DFT results

r2SCAN+rVV10 gives a (001)-oriented ferroelectric BaTiO$_{3}$ film (P4mm) sandwiched between short-circuited rhodium-terminated RhAl(001) electrodes (16 cation planes thick, ending in TiO2 below and BaO above, CsCl-type RhAl strained to fit the film, abrupt single-domain model, polarized toward the top interface, reached by spontaneous reversal from the opposite polarity) (remark: not checked against measurements) a bulk ⟨Δz⟩ (mean out-of-plane polar cation–anion offset) of 0.14 angstrom. ωB97X-D3(BJ) gives the precursor complex in the gas-phase ligand metathesis of IrCl3 with Si2H6 giving IrHCl2 and SiH3SiH2Cl (spin triplet) an Ir–Cl separation for the bond that undergoes scission in the reaction of 2.27 angstrom, a MBO(Ir–Cl) for the bond broken during the reaction of 0.94, a Si–H separation for the bond that undergoes scission in the reaction of 1.68 angstrom, a MBO(Si–H) for the bond broken during the reaction of 0.50, a d(Ir–H) for the bond formed by the reaction of 1.72 angstrom and a Mayer bond order (MBO) of the Ir–H bond created during the reaction of 0.42. r²SCAN gives an O atom (bonded to 3 In and 1 Zn at 2.02 to 2.30 Å) in am-InGaZnO$_{4}$ (quenched, defect-free, sample ID 3) (remark: such values missed their lab check; a learned potential made the glass) an oxygen-17 quadrupolar coupling C_Q of 2.27 MHz and a η (EFG) of 0.89. RPBE + Boltzmann transport with electron-phonon scattering gives Heusler YPd$_{2}$Sn (remark: the same calculation in r2SCAN missed its lab check; the lattice has imaginary phonons at 295 K in one or more functionals) an electron-phonon resistivity ρ$_{e}$-ph at T = 295 K of 85.3 μΩ·cm and an electron mean free path at 295 K, ρλ/ρ$_{ph}$ of 1.66 nm.